We ran LAK on r²SCAN geometries on an O atom (of a hydroxyl; neighbours Ga at 1.81 Å (which has 4 O), Zn at 1.98 Å (4 O); H at 0.966 Å; 0.97 Å from the defect) at interstitial H (charge +1; as a hydroxyl; nearest metals Ga at 2.4 Å, Zn at 2.6 Å, Ga at 3.2 Å, In at 3.2 Å and Ga at 3.4 Å) in low-density amorphous InGaZnO4 (4.75 g/cm³) (remark: such values missed their lab check; a learned potential made the glass; includes a lasting rearrangement of the glass; the sign means little, as η is near 1) and found that its ¹⁷O NMR quadrupolar coupling parameter C_Q is -7.35 MHz and its electric field gradient asymmetry parameter is 0.95.